First-principles data

Ir<sub>3</sub>Ba<sub>2</sub>O<sub>9</sub> (I23, #197), point defect Ru<sub>Ir</sub>, 1 in 6 | vdW-DF | density of states within about 0.4 eV of the Fermi level 0.555 states/eV per atom
Cu<sub>2</sub>MgBa (P6<sub>3</sub>/mmc, #194), point defect Ag<sub>Cu</sub>, 1 in 16 | HSE06 | density of states within about 0.4 eV of the Fermi level 0.446 states/eV per atom
InHf<sub>4</sub>Te<sub>8</sub> (R-3m, #166), point defect In<sub>i</sub><sup>×</sup>, 26-atom cell, from the pure elements | optB86b-vdW (remark: doubtful: it includes the strain energy of another functional's geometry) | defect formation energy 0.18 eV
hcp Ru, point defect Zn<sub>Ru</sub>, 1 in 36 | r²SCAN+SOC (remark: doubtful: it includes the strain energy of another functional's geometry) | substitution energy 0.47 eV
RhSbS<sub>3</sub> (P2<sub>1</sub>/m, #11), free-standing 2D crystal, 2 layers | HISS | electron affinity 4.49 eV
TiTa2NbC3 (R3m) | BLYP | density of states within about 0.4 eV of the Fermi level 0.479 states/eV per atom
AgKCsSb (P2<sub>1</sub>/m, #11), point defect Si<sub>Sb</sub>, 1 in 8 | PBEsol (remark: doubtful) | computed widest gap near the Fermi level 0.438 eV
Mo<sub>8</sub>W<sub>2</sub>Nb(110) surface (C2/m, #12), 8.3 Å film | vdW-DF2 | computed band gap 0.00 eV
RbBeCl3 (C2/m), neutral Cl interstitial, 30-atom cell, from the pure elements | PBEsol | defect formation energy 1.16 eV
Ga<sub>2</sub>InN<sub>2</sub>As (P3m1, #156), point defect V<sub>Ga</sub><sup>×</sup> (next to 1 N), 24-atom cell, from the pure elements | r2SCAN | defect formation energy 1.83 eV
W (Pm-3n, #223), point defect Cr<sub>W</sub> (12-fold site), 1 in 32 | r2SCAN | lattice constant a 5.040 Å | mean distance from the doped site to its 12 nearest neighbours 2.785 Å | change in volume per atom -0.860 %
AgPSe (Pnma, #62) | PET-OMat-S (machine-learned potential) | volume 23.4 Å³/atom
Y6RuRh5 (Cmmm) | optB88-vdW | density of states within about 0.4 eV of the Fermi level 0.435 states/eV per atom
In<sub>3</sub>ScY<sub>2</sub>Se<sub>6</sub>(010) surface (C2/m, #12), 6.0 Å film | LDA | computed band gap 0.32 eV
Al<sub>2</sub>S<sub>2</sub>Se (I4<sub>1</sub>md, #109), point defect V<sub>Se</sub><sup>×</sup>, 40-atom cell, from the pure elements | PBEsol | defect formation energy 2.79 eV
Nb3WCN3 (P3m1), (11-20) surface, 7.3 Å film | HSE12s (remark: doubtful: it includes the strain energy of another functional's geometry) | surface energy 3.54 J/m2
GaZn<sub>3</sub>Cu (Cmcm, #63) | LDA | energy of formation -0.03 eV/atom
SrO<sub>3</sub> (Aea2, #41) | DSH | computed band gap 7.01 eV
monoclinic CaSnZnCdO4 (No. 6) | LDA (remark: doubtful: it includes the strain energy of another functional's geometry) | energy of mixing from CaSnZn2O4 and CaSnCd2O4 in the Pmm2 structure -39.27 meV/atom
Cu<sub>7</sub>Rh<sub>3</sub>(110) surface (C2/m, #12), 10.5 Å film | HISS | work function 4.65 eV
NbDyO<sub>4</sub>(010) surface (C2/c, #15), 5.5 Å film | mBEEF | electron affinity 6.21 eV
Al<sub>2</sub>GaPSb<sub>2</sub>(010) surface (Cm, #8), 4.2 Å film | r²SCAN+D3(BJ)-ATM | electron affinity 3.66 eV
CsHgInCl6 (P312), (11-20) surface, 10.1 Å film | r2SCAN | ionization energy 7.73 eV
CdHg2Zn2Se5 (R3m), (11-20) surface, 8.4 Å film | Stillinger-Weber (force field) | surface energy 0.70 J/m2